Computed values

r2SCAN gives MgS2Sb2Se2 [C2/m] a bulk elastic modulus of 19 GPa.
r2SCANh gives S3SbSc [Pnma] a theoretical energy band gap of 2.2 eV.
r2SCAN gives O26SbTa3Zr8 [P1] a G-modulus of 80 GPa and a Young's modulus E of 208 GPa.
r2SCAN predicts that As3SeSn4 [I4/mmm] has a G-modulus of 34 GPa and a Young's modulus E of 88 GPa.
r2SCAN gives Ca2O4Sn [Pbam] a density of 4.79 g/cm³, an energy above the lowest-energy combination of other phases of -26 meV per atom and a cohesion energy of 5.42 eV atom⁻¹.
r2SCAN+rVV10 gives the (011) face of CuF2O2Rb3 [Pmma] a surface energy of 0.2 J/m2.
r2SCAN gives Al2C3TiV4 [R-3m] a ΔE_f of -0.7 eV atom⁻¹.
r2SCAN gives the (02-21) surface of Cs6PtBi2 [R-3m] (remark: perhaps lowered by a distortion) a surface energy of 0.2 J/m2.
r2SCAN gives O4SiV [Cmcm] a density of 3.73 g/cm³, an energy above the lowest-energy combination of other phases of 116 meV per atom and a cohesion energy of 6.16 eV atom⁻¹.
r2SCAN gives Sc7Ni2Ga [Pmmn] a net magnetic moment μ of 0.0 μB/atom.
r2SCAN with the gap of HSE06, with independent particles predicts that Li2YScSe2S2 [R-3m] has a film extinction coefficient at 193 nm of 1.23 and an index of refraction of the film at 193 nm of 2.27.
r2SCAN gives Ba2BiAlO6 [Fm-3m] a net magnetic moment μ of 0.0 μB/atom.
HSE06 gives Mg2GaAl3C4 [P-3m1] a theoretical energy band gap of 2.4 eV.
r2SCAN predicts that Dy6O12Re [P2_1/c] has a G-modulus of 66 GPa and a Young's modulus E of 174 GPa.
r2SCAN predicts that LaO4Sr3 [Pm-3m] has a ΔR between polarizations at 555 nm of 0 points.
r2SCAN+rVV10 predicts that the (10-12) face of BiIn3Te2 [P-3m1] (remark: perhaps lowered by a distortion) has a surface energy of 0.6 J/m2.
r2SCAN gives the (10-1) face of GeLiMgN5Si2 [P2_1] an IP of 4.4 eV.
r2SCAN+rVV10 gives BiKPb [Pnma] a ΔE_f of -0.3 eV atom⁻¹.
r2SCAN gives Mg3N2 [R3m] a G-modulus of 69 GPa and a Young's modulus E of 173 GPa.
r2SCAN+rVV10, for the best-conducting or the mean polarisation predicts that Ba3Bi7K4O21 [R3] has a lowest plasmon energy ħω_p (highest-conductivity or averaged polarization) of 1.60 eV.
r2SCAN, for the best-conducting or the mean polarisation predicts that MgN4Ti3 [R-3m] has a lowest plasmon energy ħω_p (highest-conductivity or averaged polarization) of 1.93 eV.
r2SCAN gives BeCl24Li22 [P-42m] a G-modulus of 9 GPa and a Young's modulus E of 25 GPa.
TASK gives BLiSe2 [I-42d] a theoretical difference between the minimum direct gap and the fundamental gap with the TASK functional of 0.00 eV.
r2SCAN predicts that C3Sc2Ta [Immm] has a density of 7.11 g/cm³, an energy above the lowest-energy combination of other phases of 74 meV per atom, a cohesion energy of 7.15 eV atom⁻¹ and an electronic DOS g(E_F) of 0.36 per eV per atom.